crystal & space group & system & functional & remark & result \\
\hline
ClO$_{3}$STl & No. 166 & - & DFT-r2SCAN & has imaginary modes; without LO-TO splitting & top optical phonon 1278 cm⁻¹ \\
MgZn$_{3}$O$_{4}$ & Cm & - & DFT-r2SCAN & - & thermal expansion at 300 K (a) 3.3 ppm/K; thermal expansion at 300 K (b) 4.8 ppm/K; thermal expansion at 300 K (c) 5.6 ppm/K \\
CaCu2Ge2 & I4/mmm & - & DFT-r2SCAN & - & electron phonon coupling lambda 0.31; three lowest branches share of lambda 36 %; superconducting temperature 0.00 K; superconducting temperature anisotropic 0.00 K; Sommerfeld coefficient with phonon enhancement 4.5 mJ/(K² mol of formula units); states of both spins at Fermi level 0.29 per eV per atom \\
CdAlSbTe & R3m & electron carriers & HSE06 + SOC & - & Seebeck coefficient at 300 K (doping 1e+18 per cm³) -209 μV/K; Seebeck coefficient at 300 K (doping 1e+19 per cm³) -74 μV/K; Seebeck coefficient at 300 K (doping 1e+20 per cm³) -86 μV/K \\